Calculated properties

Hf3RhS6 (R-3), (11-20) surface, 6.1 Å film | r2SCAN | mean distance to the nearest neighbour: 2.412 Å | distance between the film's outermost nuclei: 5.822 Å | shortest distance between two atoms: 2.344 Å
HgZn3Se4 (P3m1), neutral Zn vacancy (site 2 of 3), 32-atom cell | r2SCAN | mean outward shift of the defect site's first shell of neighbours: -0.080 Å | largest shift of a host atom: 0.132 Å